Computed values

CsPbClI2 [Pmmm]
functional: GGA-PBE
electron effective mass: 0.78 m_e

In7BP6As2 [Pm]
functional: RPBE
electron effective mass: 0.09 m_e

hexagonal In₂CdGeO₆ [P6̄m2, No. 187]
functional: GGA-PBE
average volume per atom: 14 Å³/atom

rhombohedral NbZr₃O₈ [R3̄m, No. 166]
functional: GGA-PBEsol
crystal density: 6.423 g cm⁻³
mean NN distance: 2.167 Å
unit-cell parameter a: 3.565 Å
c-axis lattice parameter: 34.86 Å
average Nb-site bond length (8 nearest neighbors): 2.151 Å

LaLu2ScO6 [P3m1]
functional: GGA-PBE
formation energy: -3.5 eV/atom

beta-titanium
functional: r²SCAN
electronic DOS in a window of about ±0.2 eV centered on the Fermi energy: 2.226 states/eV per atom
mean magnitude of the group velocity on the Fermi surface: 3.007 10⁵ m/s

monoclinic TiSiC₂ [Cm, No. 8], on the lattice of ZrSiC2
functional: LDA
mean NN distance: 1.965 Å
average first-shell bond length around the Ti site: 2.210 Å

orthorhombic Ga₃PAs₂ [Pmm2, No. 25], +3% biaxial strain in the (100) plane
functional: GGA-PBEsol
remark: doubtful: the gap is so narrow that the bands may be inverted
hole effective mass (harmonic mean over directions): 0.060 m_e